r2SCAN+rVV10 gives O2 adsorbed on a free monolayer of MoSe2 (coverage 0.66 per nm², intact) (remark: at best metastable, as a reacted form is lower in r2SCAN+rVV10) a nearest nonbonded approach of adsorbate O to surface Se of 3.59 angstrom and a largest change in O-O bond length on adsorption of 0.001 angstrom.